Simulation summary

| formula | symmetry | system | theory | remark | result |
|---|---|---|---|---|---|
| NaTl-type NaIn(111) slab | - | Na-terminated, with In beneath | DFT (r2SCAN) | - | surface formation energy 0.39 J/m^2 |
| wurtzite aluminum nitride | No. 186 | Mg–O complex (Mg_Al–O_N) | DFT (r2SCAN) | at or just beyond a band edge in HSE06 | charge-state transition level (0/2-) referenced to the VBM 5.32 eV |